r2SCAN predicts that Cs3HgSn4 (Pmmn) has a mean Cs Bader volume of 44.8 Å^3, a mean Hg Bader volume of 35.2 Å^3 and a mean Sn Bader volume of 46.3 Å^3.

HSE06 gives Bi2GaLiRb2 (#72) a calculated electronic band gap of 0.79 eV.

r2SCAN predicts that Ti2AuGa3 (Imm2) has a Bader partial charge averaged over Ti sites of 1.20 e, a Bader partial charge averaged over Au sites of -1.43 e and a Bader partial charge averaged over Ga sites of -0.32 e.

HSE06 predicts that C4H5GdN2O7S (P21/c) has a calculated electronic band gap of 4.82 eV.

r2SCAN predicts that PtIrMg4La2 (#38) (remark: metallic, and in good metals electrons carry most of the heat) has a K/G of 2.28, a compressional wave velocity of 3.87 km s⁻¹, a S-wave velocity V_S of 2.03 km s⁻¹, an average speed of sound of 2.27 km s⁻¹, a θ_Debye of 237 K and a κ_ph,min of 0.54 W/(m K).

r2SCAN predicts that CaFe4Sn6 (Fmm2) has an electronic density of states at the Fermi level N(E_F) of 0.51 per eV per atom.

r2SCAN gives PtCa2O4 (#65) an electron effective mass along [001] of 1.0 m₀, a conduction-band effective mass along a of 2.0 m₀ and an electron effective mass along [010] of 3.4 m₀.

HSE06 gives MoMgLa2O6 (#2) a largest sphere-integrated Mo moment magnitude of 1.04 μ_B.

r2SCAN+rVV10 predicts that niobium(V) oxide (Nb2O5) (#11) has an in-plane electron effective mass of 0.79 m₀, an electron DOS mass m_de of 2.7 m₀, an effective density of states in the conduction band at 300 K of 1.1e+20 cm⁻³, a splitting between the lowest and second-lowest conduction bands of 0.00 eV, a hole mass of 3.5 m₀ and an in-plane hole mass of 3.2 m₀.

r2SCAN gives Sn3AgMg4Ba2 (#115) a plasma energy ħω_p of 2.87 eV, an rms electron group velocity at E_F of 4.59 ×10⁵ m/s, a ρ_0 × λ of 37.5 ×10⁻¹⁶ Ω m², an ω_p,min of 1.81 eV, a plasma frequency along the direction where it is highest of 3.27 eV and a best-axis ρλ of 29.7 ×10⁻¹⁶ Ω m².

r2SCAN predicts that AgPd4La2Si3 (#115) has a Bader partial charge averaged over La sites of 1.64 e, a Bader partial charge averaged over Pd sites of -0.87 e, a Bader partial charge averaged over Ag sites of -0.19 e and a Bader partial charge averaged over Si sites of 0.13 e.

r2SCAN+U+rVV10 predicts that Tc2CoO8 (#164) has a basal-plane hole effective mass of 3.9 m₀ and a c-axis hole effective mass of 7.6 m₀.

r2SCAN predicts that Sc3CSb (#63) has an electron count per formula unit in the interstitial region of 0.14.

r2SCAN predicts that Ga5Ca6 (#71) has an imaginary part of the interband dielectric function at 0.5 eV of 74, an imaginary part of the interband dielectric function at 0.75 eV of 58, an imaginary part of the interband dielectric function at 1 eV of 38, an imaginary part of the interband dielectric function at 1.25 eV of 28, an imaginary part of the interband dielectric function at 1.5 eV of 15 and an imaginary part of the interband dielectric function at 2 eV of 8.0.

r2SCAN predicts that Ag2YGeSe4 (#8) has a ρλ product along the least favorable axis of 64.1 ×10⁻¹⁶ Ω m².

r2SCAN gives iron diboride (FeB2) (#59) a Fe-site V_zz of 1.55 ×10²¹ V/m², an asymmetry parameter of the electric field gradient at Fe of 0.65, a B-site V_zz of -0.63 ×10²¹ V/m², an asymmetry parameter of the electric field gradient at B of 0.22, an absolute value of the nuclear quadrupole coupling constant of boron of 0.623 MHz and a highest zero-field quadrupole resonance frequency of the B nuclei of 0.314 MHz.